Computed values

Within SevenNet-0 (machine-learned potential), ordered Ba$_{0.5}$Ca$_{0.5}$Sc$_2$O$_4$ (F$\bar{4}$3m) is found to have a formation enthalpy of -3.31 eV per atom. ordered In$_{0.75}$Al$_{0.25}$P$_{0.5}$As$_{0.5}$ (P3m1) was studied in PBE0, where its calculated smallest valence-to-conduction band gap at the same k-point equals 1.767 eV. Within DFT-LDA, MnPt$_3$Ni$_4$ (P4/mmm) (remark: not the ground state; doubtful: the cell isn't fully relaxed) is found to have a lowest zone-centre optic mode frequency (negative when imaginary) of 65.19 cm^-1. Within DFT (PBEsol), B2 AgSc (-1% equibiaxial strain in (001)) is found to have a crystallographic density D$_x$ of 6.583 g/cm³, a mean NN distance of 2.926 Å, a shortest center-to-vertex distance in the Ag coordination polyhedron of 2.926 Å, a d$_{max}$ from Ag to its first coordination shell of 2.926 Å and a (001) out-of-plane strain of 1.612 %. Nb$_6$Pt$_7$ (R$\bar{3}$m) was studied in DFT (PBEsol), where its cell volume per atom equals 16.4 Å³ per atom. Within DFT (PBEsol), InFe$_5$S$_8$ (C2/m) is found to have a Fe-site bond length averaged over the 6 nearest neighbours of 2.253 Å. Within DFT (PBEsol), SbCuTe$_2$ (P2$_1$/m) is found to have a formation enthalpy of -0.04 eV per atom. Within MACE-MPA-0 (machine-learned potential), ZrCo$_5$ (Cmmm) is found to have a cell volume per atom of 12.5 Å³ per atom.